Calculated properties

1. wurtzite AlN in P6_3mc, No. 186, point defect Ca_Al, charge state -1: HSE06 distance from Ca to N (the 3 nearest N) 2.17 Å, stretching force constant between Ca and N (the 3 nearest N) 9.4 eV/Å², distance from Ca to N (the 4th nearest N) 2.23 Å, stretching force constant between Ca and N (the 4th nearest N) 7.1 eV/Å²
2. β-Si3N4 in P63/m, Ca on Si's site, charge -2: r2SCAN distance from Ca to N (the 2 nearest N) 2.12 Å, stretching force constant between Ca and N (the 2 nearest N) 12.1 eV/Å², distance from Ca to N (the 3rd to 4th nearest N) 2.14 Å, stretching force constant between Ca and N (the 3rd to 4th nearest N) 10.9 eV/Å²